HfO2 in #12, (100) biaxial strain, ε = +1.6%; PBE; theoretical band gap 4.7 eV [experiment: unstrained HfO2 (amorphous): band gap = 5.7 eV (electron energy loss spectroscopy)]
Cd2Te3Zn in #119, at 1 GPa; Stillinger-Weber (force field); cell volume per atom 31 Å³/atom
F6KNaZn2 in #225; PET-OMAD-S (machine-learned potential) (remark: without LO-TO splitting); highest optical phonon frequency at Γ 537 1/cm
SnGeSeS3 in P1; PBE (remark: doubtful); hole conductivity effective mass (directional harmonic mean) 1.034 m_0